First-principles data

According to collision theory for hard spheres 5 Å across, the gas-phase ligand exchange WOF4 + Al(N(CH3)2)3 → WO(N(CH3)2)F3 + Al(N(CH3)2)2F (remark: not checked against measurements; no saddle was found, and the real rate may be far lower; the pair may be trapped as a complex) has a base-10 logarithm of an upper limit to the limiting high-pressure rate constant k∞ in cm³ molecule⁻¹ s⁻¹ at 100 °C of -9.7, a base-10 logarithm of an upper limit to the limiting high-pressure rate constant k∞ in cm³ molecule⁻¹ s⁻¹ at 200 °C of -9.6, a base-10 logarithm of an upper limit to the limiting high-pressure rate constant k∞ in cm³ molecule⁻¹ s⁻¹ at 300 °C of -9.6 and a base-10 logarithm of an upper limit to the limiting high-pressure rate constant k∞ in cm³ molecule⁻¹ s⁻¹ at 400 °C of -9.5. At the harmonic transition-state theory on RPBE//rev-vdW-DF2 level, Si3H8* → SiH3SiHSiH3* + H* on Ni/Si-terminated NiSi(111) with 1.7 preadsorbed CH2CHCH2 per nm² (1.16 nm² cell) (remark: getting through the layer probably has a higher barrier) shows a log10(k_rev/s⁻¹) at 300 °C, per site at unit coverages of -0.3 and a log10(sr) at 300 °C, with sr the reactive sticking coefficient without blocking by the layer of -10.3. At the transition-state theory on r²SCAN+rVV10 with PBEsol's prefactor level, a fluorine adatom on ruthenium (10-10) (remark: this method missed its lab check on barriers; the slab's magnetism may be an artefact) shows an adatom hop rate per path along the second-easiest diffusion direction at 25 °C of 1400 s⁻¹, an adatom hop rate per path along the second-easiest diffusion direction at 100 °C of 120000 s⁻¹, an adatom hop rate per path along the second-easiest diffusion direction at 250 °C of 2.1e+07 s⁻¹ and an adatom hop rate per path along the second-easiest diffusion direction at 400 °C of 3.7e+08 s⁻¹. At the rev-vdW-DF2 level, an ordered monolayer of the sulfonic acid C12H26O3S (R-SO3H → RSO3* + H*, R = dodecyl, H* on a surface anion) on bare tetragonal SrTiO3(001), TiO2-ended (2.2 molecules per nm², 2 per cell) shows a number of tail bonds in the gauche conformation of 0 per cell, a mean number of surface anchoring bonds of 2 per molecule and an average adsorbate–substrate bond length d(O–Ti) of 2.05 Å. At the r²SCAN molecular dynamics level, one impact of a neutral 15 eV Ar atom on initially clean buckled-dimer Si(100)-p(2×2) with 10.2 Cl atoms added per nm² (incident along the normal, aimed at a point 0.1 Å from the highest atom, which is Cl, on a line that passes 0.10 Å from Cl 1.0 Å above the top and 1.68 Å from Si at the top, slab at 0 K, depths below the host's highest atom, negative above it) (remark: one trajectory, not a mean) shows an E_kin,proj(t = 1.3 fs) of 15.01 eV, an E_kin,proj(t = 8.9 fs) of 14.90 eV, an E_kin,proj(t = 16.7 fs) of 13.74 eV, an E_kin,proj(t = 25.3 fs) of 7.22 eV, an E_kin,proj(t = 27.5 fs) of 4.92 eV and an E_kin,proj(t = 66.9 fs) of 0.02 eV. At the HSE06 level, lithium-doped Hf0.5Zr0.5O2 in the polar Pca2_1 phase, Li on 6.25% of cation sites with compensating V_O on 4.69% of O sites (stress-free, one quasi-random Hf15Zr15Li2O61 cell) (remark: not checked against measurements; the polar phase is strongly distorted) shows a direction-averaged optical permittivity of 4.37. According to r²SCAN, an O vacancy near the interface of orthorhombic Hf0.5Zr0.5O2(100) on amorphous Al2O3 (2.3 Å into the amorphous Al2O3 from interface 1, at a site bonded to 3 Al, Fermi level at the VBM of orthorhombic Hf0.5Zr0.5O2, against O2 molecules) (remark: one site in one model; a lower structure may be missing; not checked against measurements) has a formation energy (q = +2) of 0.23 eV. At the B3LYP-D4/C-PCM level, the second transition state in the aqueous cleavage of the Ge-Si bond of Ge(SiH3)(OH)2-SiH3 (a cluster model of SiGe) by OH⁻ (6 further explicit waters, etchant at 1 mol/L, associative path; at this point: Ge-Si breaks) shows a Ge–Si(leaving group) distance of 3.624 Å and an imaginary-mode frequency νi (magnitude) of 49 cm⁻¹. At the transition-state theory on HSE06-D3(BJ)//r²SCAN+rVV10 level, the reaction GeH4(g) → GeH3* + H* (dissociative adsorption; GeH3 goes to the C atom and H to the Si atom) at two bonded surface atoms (bare Si and bare C) on (11-20)-oriented 4H-SiC with an otherwise H-saturated surface (1.07 nm² cell) (remark: r2SCAN+rVV10 missed its lab check on barriers) shows a log10 of the gas-surface reaction rate per available site (s⁻¹) at a reactant partial pressure of 1 Torr and 1100 °C of 3.6, a log10 of the gas-surface reaction rate per available site (s⁻¹) at a reactant partial pressure of 1 Torr and 1350 °C of 3.6, a log10 of the gas-surface reaction rate per available site (s⁻¹) at a reactant partial pressure of 1 Torr and 1600 °C of 3.5, a log10 of the rate constant (s⁻¹) for reaction from the adsorbed state at 1100 °C of 10.6, a log10 of the rate constant (s⁻¹) for reaction from the adsorbed state at 1350 °C of 10.7 and a log10 of the rate constant (s⁻¹) for reaction from the adsorbed state at 1600 °C of 10.8. At the HSE06-D3(BJ)//r²SCAN+rVV10 level, the reaction O-WCl4* + Si2H6 → O-WHCl3* + SiH2(SiH3)Cl (ligand swap with a co-reactant; following O-H* + WCl5 → O-WCl4* + HCl; the grafted W is bonded to one O and one OH of the surface) on α-cristobalite SiO2(101) with 4.9 single silanols per nm² (1.63 nm² cell) (remark: not checked against measurements; the reference surface relaxed to a lower form) shows an activation barrier relative to the adsorbed state of 0.82 eV, a ΔE‡ measured from the infinitely separated reactants of 0.36 eV, a backward barrier from the adsorbed products of 0.77 eV and an Ea,overall incl. desorption (largest energy increase from any state to a later one) of 0.82 eV. At the r²SCAN+rVV10 level, lanthanum-doped HfO2 in the polar Pca2_1 phase, La on 6.25% of cation sites with compensating V_O on 1.56% of O sites (clamped to the polar phase's (111) plane at +2% biaxial strain, in its own lowest orientation, one quasi-random Hf30La2O63 cell) shows an effective coordination number (ECN) of La of 6.5, a mean bond length at La sites of 2.406 Å, an effective coordination number (ECN) of Hf of 6.5, a mean bond length at Hf sites of 2.137 Å, an effective coordination number (ECN) of O of 3.3 and a mean bond length at O sites of 2.144 Å. According to harmonic transition-state theory on RPBE//rev-vdW-DF2, NH2_ads + O_ads → NH_ads + OH_ads on mixed Mo/Si-terminated tetragonal MoSi2(110) has a common logarithm of the rate constant of the forward reaction in s⁻¹ per site, at 200 °C and unit coverages of 1.9, a common logarithm of the rate constant of the forward reaction in s⁻¹ per site, at 300 °C and unit coverages of 3.8, a common logarithm of the rate constant of the forward reaction in s⁻¹ per site, at 400 °C and unit coverages of 5.2 and a log10(k_rev/s⁻¹) at 300 °C, per site at unit coverages of 4.7. According to HSE06 on r²SCAN geometries, an O atom (bonded to 1 Ga and 2 Zn; to 1 Ga and 3 Zn without the defect; 2.81 Å from the defect) at an O vacancy (charge 0; the missing O was bonded to 2 Ga and 1 Zn; nearest metals Zn at 1.4 Å, Ga at 1.7 Å, Ga at 3.0 Å, Ga at 3.1 Å and Ga at 3.4 Å) in amorphous gallium zinc oxide with an atomic Ga:Zn ratio of 1:1 (remark: such values missed their lab check; a learned potential made the glass) has a ¹⁷O quadrupole coupling C_Q (eQV_zz/h) of -2.99 MHz. At the PBE0-D3(BJ)/SMD//B3LYP-D4 with no outer waters level, aqueous [Ag(C3H2O4)(H2O)2]⁻ + C3H2O4²⁻ ⇌ [Ag(C3H2O4)2]³⁻ + 2 H2O (ligand, in any protonation state: malonate) (remark: the same calculation in ωB97M-V/SMD missed its lab check; the method's mean absolute error on like measurements is 10.0 log units) shows a log10 K_assoc at T = 25 °C of 3.8. At the PBE0-D3(BJ)//ωB97X-D3(BJ) level, the reactant complex for oxidative addition of HF to Rh(acac)(CO) in the gas phase, giving RhH(acac)F(CO) (singlet; acac: acetylacetonate) (remark: not checked against measurements) shows an enthalpy relative to the separated reactants at 298 K of -56.5 kJ mol⁻¹. At the r²SCAN level, La at an interstitial site (La_{i}) in tungsten mononitride (Pm-3m) shows a Bader charge on La of 1.61 e, a La site moment, m(La) of 0 μ_B, an Ω_rel of 18.6 Å³, a minimum La-N distance of 2.51 Å and a minimum La-W distance of 2.96 Å.